First-principles data

Mo(110), with half a layer of O in threefold hollows (2×1) versus methylated amorphous SiO2 (a model of SiOCH), with 2.8 Si-CH3 and 1.4 OH per nm², initial uptake of tricarbonyl(2,3-dimethylbutadiene)ruthenium with no inhibitor, precursor at 10 Pa by transition-state theory on rev-vdW-DF2//r2SCAN+rVV10 (no better than guessing on published processes) (remark: this method missed its lab check on sticking probabilities; first steps on ideal surfaces, not a film's selectivity; one patch of a glass that a learned potential made; the limits are for a further step that takes 1 s or no time; the slab may have a lower form; this approach missed its lab check on selectivity; uptake on O-covered Mo may be too high; uptake on SiOCH may be too low) -> lower limit of log10 of the uptake rate on O-covered Mo over that on SiOCH (250 °C) 8.8, lower limit of log10 of the uptake rate on O-covered Mo over that on SiOCH (350 °C) 5.1, upper limit of log10 of the uptake rate on O-covered Mo over that on SiOCH (250 °C) 15, upper limit of log10 of the uptake rate on O-covered Mo over that on SiOCH (350 °C) 14